Computed values

optB88-vdW//rev-vdW-DF2 gives the decomposition of surface-bound MoCl₄ to surface-bound MoCl₃ and Cl on Mo(110) with 6.2 coadsorbed O atoms per nm² (surface cell area 1.12 nm²) (remark: the same calculation in rev-vdW-DF2 missed its lab check on clean surfaces' barriers; the layer rearranges into a higher form than its reference, and a lower one may exist; it may split as it lands) a reaction barrier measured from the adsorbed reactant of 0.43 eV.
rev-vdW-DF2 predicts that the reaction NH2N* → NH2* + N* on Ir(111) (remark: this method missed its lab check) has a reaction barrier measured from the adsorbed reactant of 0.60 eV.
optB88-vdW//rev-vdW-DF2 predicts that AlH₂Cl_ads → AlHCl_ads + H_ads on aluminum-terminated Al₃Ti(110) (remark: the same calculation in rev-vdW-DF2 missed its lab check) has a reaction barrier measured from the adsorbed reactant of 0.43 eV and an energy of the activated complex relative to the reactant in the gas phase of -1.41 eV.
optB88-vdW//rev-vdW-DF2 gives SiI₂OH(a) → SiI₂(a) + OH(a) at the Si-terminated MoSi₂(112) surface, tetragonal polymorph (remark: the same calculation in rev-vdW-DF2 missed its lab check; the saddle is mainly another motion than the bond's breaking) a reaction barrier measured from the adsorbed reactant of 0.12 eV.